Mg3CdS4 [P-43m] was studied in r2SCAN, where its ratio of bulk modulus to shear modulus equals 2.99, its longitudinal wave speed c_L equals 5.57 km/s, its transverse wave speed c_T equals 2.68 km/s, its v_m equals 3.01 km/s, its T_D equals 314 K and its minimum lattice contribution to the thermal conductivity equals 0.74 W/m-K.
Within r2SCAN, Ta6Rh5Pt [Immm] (remark: metallic, and in good metals electrons carry most of the heat) is found to have a ratio of bulk modulus to shear modulus of 2.75, a longitudinal wave speed c_L of 4.92 km/s, a transverse wave speed c_T of 2.44 km/s, a v_m of 2.73 km/s, a T_D of 325 K and a minimum lattice contribution to the thermal conductivity of 0.87 W/m-K.